Computed values

crystal; symmetry; case; theory; remark; surface formation energy [J/m²]
TaNbMoCr; F-43m; (110) surface, 6.6 Å film; GGA-PBEsol; -; 2.98
Ni5Ge; Cmme; (110) surface, 6.0 Å film; MACE-MPA-0 (machine-learned potential); -; 1.90
NiAuSnBi(11-20); P3m1; slab thickness = 8.4 Å; optPBE-vdW; doubtful: it includes the strain energy of another functional's geometry; 0.77
AgSbS(100); Pnma; slab thickness = 6.2 Å; DFT-LDA; doubtful: it includes the strain energy of another functional's geometry; 0.42
Al5P3As2(100); C2; slab thickness = 8.8 Å; r²SCAN; -; 1.59
B19 WIr(110); Pmma; slab thickness = 10.5 Å; r2SCAN+SOC; -; 3.50
CuHfNS(11-20); R-3m; slab thickness = 9.0 Å; r2SCAN+D3(BJ)-ATM; -; 1.36
Sc3NiZn2(010); Cmmm; slab thickness = 20.6 Å; MACE-MPA-0 (machine-learned potential); -; 1.22
Co4NiCu2(11-20); R-3m; slab thickness = 6.2 Å; GGA-PBEsol; -; 2.61
Ta8Au(001); I4/mmm; slab thickness = 3.4 Å; PET-OMAD-S (machine-learned potential); -; 2.70
La3Ni2N3P2(100); I4/mmm; slab thickness = 7.5 Å; SevenNet-0 (machine-learned potential); -; 0.85
TaFeSi(100); Pnma; slab thickness = 9.2 Å; r²SCAN; -; 3.12